Within PBE, a (11-20) slab of LiBiO$_3$ (lithium bismuthate) in R-3c, No. 167 (8.2 Å film) is found to have an electron affinity χ of 7.0 eV. Mg$_2$Ag in I4/mmm, No. 139 was studied in r2SCAN (remark: doubtful), where its electronic density of states near the Fermi level (within about 0.4 eV) equals 0.198 states/eV per atom. Within WC, As substituting for Si in Co3NiSi8 in Pm-3m (1 in 16) is found to have an electronic density of states near the Fermi level (within about 0.4 eV) of 0.254 states/eV per atom. A neutral Pd vacancy in PtPdGeSi in Pmc21 (32-atom cell) was studied in r2SCAN, where its electronic density of states near the Fermi level (within about 0.4 eV) equals 0.261 states/eV per atom. A (100) slab of VIrO$_4$ in Cmmm, No. 65 (12.6 Å film) was studied in RPBE (remark: doubtful: it includes the strain energy of another functional's geometry), where its surface energy γ equals 0.7 J/m². Within LDA, V2SnMoO8 in Immm is found to have an electronic density of states near the Fermi level (within about 0.4 eV) of 0.593 states/eV per atom, a spin polarisation near the Fermi level of 50.50 %, a maximum local spin moment of 1.146 μB and a ΔE$_{mix}$ vs. Immm V$_3$MoO$_8$ and Immm Sn$_3$MoO$_8$ of 62.82 meV per atom. Within r2SCAN, Sn substituting for Sb (site 1 of 2) in In$_7$As$_4$Sb$_3$ in P1, No. 1 (1 in 6) is found to have a unit-cell parameter a of 6.305 Å, a length of lattice vector b of 7.704 Å, a cell parameter along the c axis of 9.975 Å, an average distance from the impurity site to the 4 nearest atoms of 2.783 Å and an atomic volume change ΔΩ/Ω$_0$ of -0.256 %. Within PET-MAD-S 1.6 (machine-learned potential), WMoC in P2$_1$/c, No. 14 is found to have a V/N of 12 Å³ per atom. A (100) slab of ZrO$_2$ (zirconium oxide) in Pca2$_1$, No. 29 (8.0 Å film) was studied in SevenNet-l3i5 (machine-learned potential), where its surface energy γ equals 1.0 J/m². Measurements on ZrO2 (phase not stated) find a mean surface energy of 0.6 J/m². Bi substituting for Te in ordered W$_{0.5}$Mo$_{0.5}$S$_{1.5}$Te$_{0.5}$ in P3m1, No. 156 (1 in 4) was studied in PBE (remark: doubtful: it includes the strain energy of another functional's geometry), where its substitution energy equals 1.2 eV. O substituting for N (next to 6 Ti) in Ti$_3$InN$_4$ in Pm-3m, No. 221 (1 in 16) was studied in PBEsol (remark: doubtful), where its substitution energy equals -2.1 eV. Within PBE+D3(BJ), a free-standing 2D crystal of Cd$_2$ZnCl$_6$ in C2/m, No. 12 (1 layer) (remark: doubtful) is found to have a directionally averaged hole effective mass (harmonic mean) of 1.191 m_e. Within r2SCAN, a neutral W self-interstitial in epsilon-Fe2N-type tungsten semicarbide (27-atom cell) is found to have an electronic density of states near the Fermi level (within about 0.4 eV) of 0.431 states/eV per atom. Within PBE, a (110) slab of B2 RuZr (13.7 Å film) (remark: doubtful: it includes the strain energy of another functional's geometry) is found to have a surface energy γ of 2.0 J/m². Within r2SCAN, As substituting for Ge (site 4 of 4) in Ge$_2$Si$_5$ in Imm2, No. 44 (1 in 8) is found to have a unit-cell parameter a of 3.880 Å, a length of lattice vector b of 3.884 Å, a cell parameter along the c axis of 38.51 Å, an average distance from the impurity site to the 4 nearest atoms of 2.431 Å and an atomic volume change ΔΩ/Ω$_0$ of -0.289 %. B$_4$AlAs$_5$ in Imm2, No. 44 was studied in PET-OMAD-S (machine-learned potential), where its v$_t$ (polycrystal) equals 4.101 km s⁻¹ and its elastic-constant Debye temperature T$_D$ equals 544.7 K. A (11-20) slab of GdZnSi in P-6m2, No. 187 (8.2 Å film) was studied in PBEsol, where its electronic density of states near the Fermi level (within about 0.2 eV) equals 0.823 states/eV per atom, its spin polarisation near the Fermi level equals -6.43 % and its maximum local spin moment equals 6.852 μB. Cd substituting for Ag in Na$_3$AgO in R-3m, No. 166 (1 in 7) was studied in PBE (remark: doubtful: it includes the strain energy of another functional's geometry), where its substitution energy equals 0.0 eV. Within PBE, Pb substituting for Hg in Cu$_3$HgC in R-3m, No. 166 (1 in 7) is found to have an electronic density of states near the Fermi level (within about 0.4 eV) of 0.286 states/eV per atom. Within PBEsol, the (11-20) surface of GaAlN2 in P3m1 (9.4 Å film) is found to have an electron affinity χ of 3.5 eV. A (001) slab of CoNiSi$_2$ in P2$_1$, No. 4 (13.4 Å film) was studied in optB86b-vdW (remark: doubtful: it includes the strain energy of another functional's geometry), where its surface energy γ equals 1.6 J/m². Within PBE, a neutral Si vacancy (next to 2 Ge, 3 Si and 5 W) in ordered WGe$_{0.5}$Si$_{1.5}$ in Cmmm, No. 65 (24-atom cell) is found to have an electronic density of states near the Fermi level (within about 0.4 eV) of 0.332 states/eV per atom. Within PBEsol, N substituting for C in a sheet of C (1 in 32) is found to have a substitution energy of 0.5 eV. Within RPBE, a (001) slab of bcc iron in Im-3m, No. 229 (8.5 Å film) (remark: doubtful: it includes the strain energy of another functional's geometry) is found to have a surface energy γ of 2.3 J/m². In the lab, Fe (Im-3m) shows a mean surface energy of 2.1 J/m² (generally measured just below the melting point). Hf substituting for Sn in berndtite (tin(IV) sulfide) in P-3m1, No. 164 (1 in 9) was studied in SevenNet-0+D3(BJ) (machine-learned potential), where its substitution energy equals -3.5 eV. CsCl-type BeNi was studied in LDA (remark: doubtful: it includes the strain energy of another functional's geometry), where its formation energy per atom equals -0.5 eV per atom. Within PBEsol, the (11-20) surface of rhombohedral LaAlO3 in R-3c (5.4 Å film) is found to have an average distance from each atom to its closest neighbor of 1.941 Å, a slab thickness between the outermost nuclei of 4.611 Å and a shortest interatomic contact of 1.812 Å. Within RPBE, a neutral O vacancy (site 3 of 3) in Ta2O5 in Cmmm (28-atom cell, O-rich) (remark: doubtful: it includes the strain energy of another functional's geometry) is found to have a formation enthalpy of 5.9 eV. Within PBE, a (110) slab of ordered Sc$_{0.5}$Al$_{0.5}$N in P4/mmm, No. 123 (6.4 Å film) is found to have a surface energy γ of 1.0 J/m². ordered Sn$_{0.5}$Si$_{0.5}$O$_2$ in C222$_1$, No. 20 was studied in SevenNet-l3i5+D3(BJ) (machine-learned potential), where its V/N equals 15 Å³ per atom. A (010) slab of Ba$_2$Bi$_2$O$_2$Se$_3$ in C2/m, No. 12 (4.2 Å film) was studied in PBE, where its calculated minimum direct band gap equals 2.479 eV. LaLu$_2$YO$_6$ in Pm, No. 6 was studied in PBEsol, where its formation energy per atom equals -3.5 eV per atom.